{"formula": "GaAs", "case": "antisite Ga on the As sublattice complexed with S at the As position, charge +1, spin 1, about Cs symmetry, nucleus: As with 4 Ga at 2.45 to 2.47 Å, 4.02 Å from the atom with the most spin, mean of 2 alike", "xc": "PBEsol on HSE06 geometries", "remark": "the ground state is unsure; the isotropic part lacks core polarization; in a test radical the isotropic part was over 25% off the all-electron value", "⁷⁵As isotropic hfcc [MHz]": 16.1, "⁷⁵As dipolar hyperfine coupling A_dip (A∥ = A_iso + 2A_dip) [MHz]": 10.8}